Simulation summary

Formula  Symmetry  Theory  Result
orthorhombic Mg(XeF₂)₂(AsF₆)₂  Pbam, orthorhombic  r2SCAN+rVV10  gap slope with pressure -40.0 meV/GPa; computed gap slope with log volume 0.55 eV; computed least direct gap slope with log volume 0.60 eV; hydrostatic bulk modulus 13.8 GPa
triclinic C₁₆H₁₄FeN₆S₄  P1̄, triclinic  r2SCAN+rVV10  gap slope with pressure 58.4 meV/GPa; computed gap slope with log volume -0.99 eV; computed least direct gap slope with log volume -0.95 eV; log moment slope with log volume -0.05; hydrostatic bulk modulus 17.0 GPa